DFT results

[r²SCAN] rubidium superoxide (RbO₂) (#15), (010)-oriented surface, 4.5 Å film: surface energy per unit area = 0.3 J/m²
[HSE12] CaAu3Zn3 (P63/m), (0001) surface, 10.5 Å film (remark: doubtful: it includes the strain energy of another functional's geometry): surface energy per unit area = 0.8 J/m²
[HISS] Mn2ZnC (R-3m), (11-20) surface, 5.6 Å film (remark: doubtful: it includes the strain energy of another functional's geometry): surface energy per unit area = 1.8 J/m²
[vdW-DF2] Ti2AgCu3 (P3m1), (11-20) surface, 5.4 Å film (remark: doubtful: it includes the strain energy of another functional's geometry): surface energy per unit area = 1.0 J/m²
[HSE] Sc3Se (Cmcm), (001) surface, 12.7 Å film (remark: doubtful: it includes the strain energy of another functional's geometry): surface energy per unit area = 1.5 J/m²
[LDA] Al₂CuPd₂Y₃Mg(110) (#38), 7.5 Å film (remark: doubtful: it includes the strain energy of another functional's geometry): surface energy per unit area = 1.7 J/m²
[PET-OMAD-S (machine-learned potential)] ordered Hg₀.₂Zn₀.₈Te(11-20) (#160), 6.5 Å film: surface energy per unit area = 0.3 J/m²
[LDA] molybdenum diarsenide (MoAs₂) (#12), (010)-oriented surface, 9.8 Å film (remark: doubtful: it includes the strain energy of another functional's geometry): surface energy per unit area = 1.8 J/m²
[LDA] SnVS₄(110) (#74), 9.8 Å film (remark: doubtful: it includes the strain energy of another functional's geometry): surface energy per unit area = 0.4 J/m²
[MACE-MPA-0+D3(BJ) (machine-learned potential)] PdBaO₃(010) (#12), 5.6 Å film: surface energy per unit area = 0.9 J/m²
[GGA-PBEsol] InSbTe₂(10-10) (#166), 6.4 Å film: surface energy per unit area = 0.3 J/m²
[PET-MAD-S 1.6 (machine-learned potential)] Mo₆W(001) (#139), 11.0 Å film: surface energy per unit area = 3.4 J/m²